DFT results

Co4Lu2GdLaSi4 in Imm2; r2SCAN; E_mix (ref. LaLuCo2Si2 and GdLuCo2Si2, both Imma): 12.52 meV atom⁻¹; Poisson's ratio from the Hill-averaged bulk and shear moduli: 0.223; longitudinal sound velocity v_l (polycrystalline): 4.262 km s⁻¹; transverse elastic wave velocity in the polycrystal: 2.544 km s⁻¹; Debye temperature from elastic wave velocities: 320.9 K